DFT results

## yttrium monochloride, nanosheet, 2L, parallel orientation, Cl eclipsing Cl
vdW-DF2 results
binding energy per unit area between the two layers: 0.189 J/m²

## AsSbSe2Te, nanosheet, double layer, interlayer rotation 180°, Se at the As top site
SevenNet-0+D3(BJ) (machine-learned potential) results
binding energy per unit area between the two layers: 0.472 J/m²

## ZrTi2VSi4 (Pmmm, no. 47)
PBEsol results
lattice parameter a: 3.582 Å
cell length b: 4.299 Å
lattice constant c: 7.577 Å
density: 4.985 g/cc
average distance from each atom to its closest neighbor: 2.570 Å
average distance from Si to its 12 nearest neighbors: 2.757 Å

## sodium chloride
r2SCAN+D3(BJ) results
hole effective mass (harmonic mean over directions): 1.295 m₀

## Mo4NiPtAg2 (Pmm2, no. 25), m/n superlattice, m = 1, n = 1
PW91 results
DOS near E_F (about ±0.4 eV): 0.765 states/eV per atom

## GeSnO4 (P21/m, no. 11)
r²SCAN results
calculated bandgap: 1.96 eV

## K2PtS2 (Immm, no. 71)
LDA results
ΔH_f: -1.07 eV per atom

## WSeTe, nanosheet, bilayer, parallel stacking, Se above a hollow site
LDA results
calculated lowest direct bandgap: 0.669 eV

## bismuth(III) selenide, nanosheet, 2L, parallel, top-layer Se over bottom-layer Bi
PBE+D3(BJ) results
lattice parameter a: 4.121 Å
average distance from each atom to its closest neighbor: 2.898 Å
thickness d from the bottommost to the topmost atom: 16.88 Å
interlayer separation d (center to center): 9.848 Å

## BiSbSeTe2, sheet, two layers, turned 180°, Te over Se
LDA results
remark: doubtful
ionization energy: 5.65 eV

## Sb2SeTe2, nanosheet
HSE06 results
remark: doubtful
electron affinity χ: 3.96 eV

## SnS2, sheet
LDA results
ionization energy: 6.94 eV

## SnPbS2 (Pmn21), 2 + 2 superlattice
rev-vdW-DF2 results
V/N: 25.6 Å^3/atom

## indium monoselenide, nanosheet, bilayer, parallel stacking, Se above a hollow site
r²SCAN results
electron affinity χ: 4.48 eV

## Ru4Zn2SnGe (P4/mmm), 2 + 2 superlattice
PET-OMat-S (machine-learned potential) results
V/N: 14.6 Å^3/atom

## tungsten ditelluride, nanosheet, bilayer, parallel stacking, Te above a hollow site
r²SCAN results
remark: doubtful
ionization energy: 4.75 eV